First-principles data

Calculations on orthorhombic MoPt3 (space group Pmmm, no. 47) with GGA-PBEsol yield a D(E) averaged from about 0.2 eV below to about 0.2 eV above E_F of 0.705 states/eV per atom, an average electron speed at the Fermi level of 5.346 10⁵ m/s, a Hill shear modulus of 142.0 GPa, an E_VRH of 367.6 GPa, a relative energy vs. the Pmmn polymorph of 27.38 meV atom⁻¹ and a Poisson's ratio (Hill) of 0.295.
Calculations on tetragonal FeCo6Sb (space group P4/mmm, no. 123) with LDA (VWN) yield a D(E) averaged from about 0.2 eV below to about 0.2 eV above E_F of 1.517 states/eV per atom, a spin polarization around the Fermi energy of -36.69 % and a maximum site-projected spin moment of 2.260 Bohr magnetons.
With r²SCAN, we obtain for CoPt3Ni2Si3 (space group Imm2) (+1.5% uniaxial strain along [001], other dimensions held) a D(E) averaged from about 0.2 eV below to about 0.2 eV above E_F of 0.648 states/eV per atom, a strain energy E_s of 2.960 meV atom⁻¹ and a uniaxial stress σ (positive in tension) of 4.426 GPa.
Calculations on orthorhombic HfWZr2Si4 (space group Pmm2, no. 25) with HISS yield a D(E) averaged from about 0.2 eV below to about 0.2 eV above E_F of 0.328 states/eV per atom.